First-principles data

| Formula | System | Functional | Result |
|---|---|---|---|
| gas-phase conversion of ScBr3 to Sc(SiH3)Br2 via silylation by Si2H6 with release of SiH3Br | - | ωB97X-D3(BJ) | d(Sc-Br) for the reacting bond of reactant 1 2.41 Å; Mayer bond order of the first reactant's reacting scandium–bromine bond 1.12; q(Sc) (Hirshfeld, reactant 1) 0.59 e; bond length r(Si–Si) for the reacting bond of reactant 2 2.33 Å; Si-Si Mayer bond order (reacting bond, second reactant) 0.95; Si Hirshfeld charge (reaction site, second reactant) 0.2 e |
| reactant complex (RC) of the protolysis ScBr3(g) + HCl(g) → ScBr2Cl(g) + HBr(g) | spin singlet | ωB97X-D3(BJ) | scandium–bromine distance for the bond that the reaction cleaves 2.45 Å; scandium-bromine bond order from Mayer analysis for the bond that the reaction breaks 1.01; hydrogen–chlorine distance for the bond that the reaction cleaves 1.30 Å; hydrogen-chlorine bond order from Mayer analysis for the bond that the reaction breaks 0.91; Sc–Cl separation for the bond created by the reaction 2.63 Å; Mayer bond order (MBO) of the Sc–Cl bond created during the reaction 0.40 |
| vapor-phase ligand metathesis of ScBr3 with AlCl3 giving ScBr2Cl and AlBrCl2 | - | ωB97X-D3(BJ) | d(Sc-Br) for the reacting bond of reactant 1 2.41 Å; Mayer bond order of the first reactant's reacting scandium–bromine bond 1.12; q(Sc) (Hirshfeld, reactant 1) 0.59 e; reacting Al-Cl bond distance in reactant 2 2.07 Å; Mayer bond order (MBO) of the reactive Al–Cl bond in the second reactant 1.27; Al Hirshfeld charge (reactant 2) 0.54 e |
| reactant complex (RC) of the protolysis ScBr3(g) + N2H4(g) → Sc(NH2NH)Br2(g) + HBr(g) | spin singlet | ωB97X-D3(BJ) | scandium–bromine distance for the bond that the reaction cleaves 2.47 Å; scandium-bromine bond order from Mayer analysis for the bond that the reaction breaks 0.96; hydrogen–nitrogen distance for the bond that the reaction cleaves 1.02 Å; hydrogen-nitrogen bond order from Mayer analysis for the bond that the reaction breaks 0.94; Sc–N separation for the bond created by the reaction 2.25 Å; Mayer bond order (MBO) of the Sc–N bond created during the reaction 0.66 |
| intermediate formed when ScBr3 undergoes gas-phase ligand exchange with Al(CH3)3 to yield Sc(CH3)Br2 and Al(CH3)2Br | spin multiplicity 1, containing both the breaking and the forming bonds | ωB97X-D3(BJ) | scandium–bromine distance for the bond that the reaction cleaves 2.53 Å; scandium-bromine bond order from Mayer analysis for the bond that the reaction breaks 0.75; aluminum–carbon distance for the bond that the reaction cleaves 2.09 Å; aluminum-carbon bond order from Mayer analysis for the bond that the reaction breaks 0.62; Sc–C separation for the bond created by the reaction 2.25 Å; Mayer bond order (MBO) of the Sc–C bond created during the reaction 0.61 |